Calculated properties

| crystal | space group | case | functional | lowest optical-branch frequency at the BZ center (negative for an imaginary mode) [cm⁻¹] |
|---|---|---|---|---|
| ordered Al$_{0.8}$Ga$_{0.2}$N | R-3m | - | PET-MAD-S 1.6 (machine-learned potential) | 131.2 |
| B2 ruthenium aluminide | Pm-3m | -4.5% strain applied along the [001] axis | GGA-PBE | 308.7 |
| B2NP | P-4m2 | - | r²SCAN | 427.2 |
| Cr2Tl | I4/mmm | +3% biaxial strain in the (001) plane | GGA-PBEsol | 115.3 |
| SnSi$_5$Ge$_6$ | C2 | +2% equibiaxial strain in (010) | GFN1-xTB (tight binding) | 59.66 |
| MgGeO$_2$ | P4/nmm | - | rev-vdW-DF2 | -169.7 |
| BaSrCd4Sb4 | P2/m | - | GGA-PBE | 40.43 |
| Au-Cu-Sn-Bi compound AuCuSnBi | P3m1 | - | PET-OMat-S (machine-learned potential) | 61.41 |
| SrPbPBr | - | freestanding sheet, fixed SrPbPI cell | GGA-PBEsol | 57.60 |
| ordered Sn$_{0.25}$Ge$_{0.75}$ | P-4m2 | - | LDA | 64.55 |
| PbSiGe$_2$ | R3m | - | PET-OMAD-S (machine-learned potential) | 29.18 |
| Ni-Cu-Sn compound Ni$_3$Cu$_3$Sn$_2$ | R-3m | - | MACE-MPA-0 (machine-learned potential) | 57.21 |